Simulation summary

Calculations on orthorhombic HfPb2S4 (Pbam) with r²SCAN+rVV10 yield a Vzz(Pb) of 14.8 ×10²¹ V/m², a (Vxx − Vyy)/Vzz at the Pb site of 0.51, a Vzz(Hf) of -9.88 ×10²¹ V/m², a (Vxx − Vyy)/Vzz at the Hf site of 0.69, a Hf quadrupolar coupling constant CQ (absolute value) of 805 MHz and a highest NQR transition frequency for Hf of 164 MHz.
With r2SCAN, we obtain for Ta14NbIr (Cmmm) a spectral reflectance R(λ) at 450 nm of 50 %, a spectral reflectance R(λ) at 550 nm of 53 %, a spectral reflectance R(λ) at 633 nm of 55 % and a spectral reflectance R(λ) at 650 nm of 56 %.
With r²SCAN+rVV10, we obtain for GaBr2 (R3c) an atomic volume of 30.8 Å^3/atom.
Calculations on orthorhombic FeMnSiO4 (Pnma) with r²SCAN+U yield a Mn 3d orbital occupancy per atom of 5.2, a centre of gravity of the occupied Mn 3d states with respect to the top of the valence band of -2.45 eV, a Fe 3d orbital occupancy per atom of 6.2, a centre of gravity of the occupied Fe 3d states with respect to the top of the valence band of -3.45 eV, a Si 3p orbital occupancy per atom of 0.9 and a centre of gravity of the occupied Si 3p states with respect to the top of the valence band of -5.99 eV.
Calculations on 1T-CrTe2 with r²SCAN+rVV10 yield a resistivity–mean free path product along the worst axis of 28.7 ×10⁻¹⁶ Ω m² and a current spin polarization of 21 %.
Calculations on orthorhombic Nb2Ta3B6 (Cmmm) with r2SCAN yield a formation energy from the elements of -0.84 eV atom⁻¹.
With r²SCAN+rVV10, we obtain for orthorhombic In4SrSe7 (Pmn21) a b-axis hole effective mass of 0.68 m₀, a mh* along c of 1.4 m₀ and a hole eff. mass (a direction) of 6.4 m₀.
With r2SCAN, we obtain for monoclinic Zn4Pd3Mg2 (C2/m) a CIE 1976 lightness of 83, an a* value of 4, a color parameter b* of 6 and a C*ab of 7.